r2SCAN+SOC run on ZrTi5AlAs2 (zirconium titanium aluminum arsenide) (#38), cell parameters taken from Hf5ZrAlAs2 finished: electronic density of states near the Fermi level (within about 0.2 eV) = 0.477 states/eV per atom